First-principles data

We ran PBEsol ΔSCF on r²SCAN+rVV10 geometries on a surface Ir atom (bonded to 9 Ir, and to 2 C of the adsorbate; 1.0 Å below the adsorbate-free surface's top heavy atom) beside intact adsorbed C2H4 on Ir(111)-(2×2) with 0.25 ML of O in fcc sites (surface concentration Γ = 0.98 nm⁻²) and found that its Ir 4f7/2 core-level binding energy (CLBE, Fermi-level reference, aligned to one measured peak) is 60.51 eV and its iridium 4f7/2 core-electron binding energy shift (ΔCEBE) from the same level in the substrate is -0.30 eV.